Crystal; Space group; Functional; Colour CIELAB (L*); Colour CIELAB (a*); Colour CIELAB (b*); Colour CIELAB (C*)
Mg; P63/mmc; r2SCAN; 97; -1; 0.00; 1
La4CuGa; P21/m; r2SCAN; 85; -1; 5; 5
Cu1 Pd6 Te1; C2/m; r2SCAN; 83; 0.00; 6; 6
Fe3 Ga1 Ge2; P6/mmm; r2SCAN; 78; -1; 4; 4
In1 Sc1 Y2; P4/mmm; r2SCAN; 78; 3; 17; 17
Ba2 S6 Y3; C2/m; r2SCAN+rVV10; 41; -1; -8; 8
Ir1 Ta1 Ti1 W1; F-43m; r2SCAN; 84; 2; 4; 4
Ba1 Eu2 O5 Pt1; P-4b2; r2SCAN; 45; -1; 0.00; 1
Ga1 Rh4 Sc5; P4/mmm; r2SCAN; 73; 6; 9; 11
Ag2 Mg1 Sr2; P4/mbm; r2SCAN; 87; 1; 11; 11
Al2 C1 N1 Ti4; P-3m1; r2SCAN; 74; -2; -2; 3
Ba2 Cr1 H6; Fm-3m; r2SCAN; 32; -11; -3; 12